Calculated properties

formula	symmetry	method	Bader volume averaged over Ni sites [Å^3]	Bader volume averaged over C sites [Å^3]	Bader volume averaged over O sites [Å^3]	Bader volume averaged over N sites [Å^3]	Bader volume averaged over H sites [Å^3]
C8H10N4NiO6	#14	r2SCAN+rVV10	9.0	8.2	16.3	13.8	3.5